{"compound": "Hf3Si5C8", "space_group": "P3m1", "method": "r2SCAN", "remark": "doubtful", "hole conductivity effective mass (directional harmonic mean) [mₑ]": 1.036}
{"compound": "intermetallic Zr2Ti2IrCu", "space_group": "P4/mmm", "method": "r2SCAN", "formation enthalpy [eV/atom]": -0.43}
{"compound": "intermetallic Mn4Pd3Ni", "space_group": "I4/mmm", "method": "PBEsol", "C44 [GPa]": 98.09, "isotropic Poisson ratio (VRH)": 0.344, "polycrystalline longitudinal sound velocity [km/s]": 5.055, "transverse elastic wave velocity in the polycrystal [km/s]": 2.464, "Debye temperature derived from elastic moduli [K]": 343.6}
{"compound": "zirconium nickel silicide Zr2NiSi", "space_group": "Pmmn", "method": "r2SCAN", "volume [Å³/atom]": 17.4}
{"compound": "CoPt3", "space_group": "Pm-3m", "system": "-0.75% uniaxial strain along [110]", "experiment": "unstrained CoPt3 (Cu3Au type, Pm-3m): ordered moment 1.64 μB (for Co, atomically ordered)", "method": "PBEsol", "maximum local spin moment [μB]": 1.897, "uniaxial stress (tension positive) [GPa]": -2.487}
{"compound": "strontium lead selenide SrPbSe2", "space_group": "P4/mmm", "method": "PBEsol", "volume [Å³/atom]": 29.2}
{"compound": "rubidium gold fluoride RbAuF6", "space_group": "R-3", "system": "-0.5% biaxial strain parallel to (0001)", "method": "DD-RSH-CAM", "theoretical minimum vertical band gap [eV]": 8.549}
{"compound": "Mg3WPd12", "space_group": "P4/mmm", "method": "SevenNet-l3i5 (machine-learned potential)", "formation enthalpy [eV/atom]": -0.42}
{"compound": "barium vanadium oxide BaV4O6", "space_group": "P4/mmm", "system": "fixed BaNb4O6 cell", "method": "PBEsol", "D(E) averaged from about 0.4 eV below to about 0.4 eV above EF [states/eV per atom]": 0.541, "spin polarisation near the Fermi level [%]": 22.89, "maximum local spin moment [μB]": 0.986}
{"compound": "lanthanum nickel tin oxide La2NiSnO6", "space_group": "P4/mmm", "system": "at p = 1.5 GPa", "method": "LDA", "D(E) averaged from about 0.2 eV below to about 0.2 eV above EF [states/eV per atom]": 0.149, "spin polarisation near the Fermi level [%]": -0.13, "maximum local spin moment [μB]": 0.467}
{"compound": "pyrite-type MgTe2", "method": "LDA", "hole conductivity effective mass (directional harmonic mean) [mₑ]": 0.450}
{"compound": "cesium sodium manganese hydride CsNaMnH6", "space_group": "F-43m", "method": "WC", "volume [Å³/atom]": 15.9}
{"compound": "HgV2O6", "space_group": "Amm2", "method": "OFR2", "remark": "doubtful", "hole conductivity effective mass (directional harmonic mean) [mₑ]": 1.971}
{"compound": "CsRb3P2Br10", "space_group": "Pmm2", "system": "at p = 0.5 GPa", "method": "optB88-vdW", "remark": "doubtful", "average electron effective mass [mₑ]": 0.63}
{"compound": "SiO2", "space_group": "P1", "system": "-1% [100] uniaxial strain", "method": "HSE06", "distance from Si to its farthest first-shell neighbor [Å]": 1.634, "average strain perpendicular to the loading direction [%]": 0.195}
{"compound": "intermetallic Zr8CoNiGa2", "space_group": "P422", "method": "MACE-MPA-0 (machine-learned potential)", "B0 [GPa]": 107}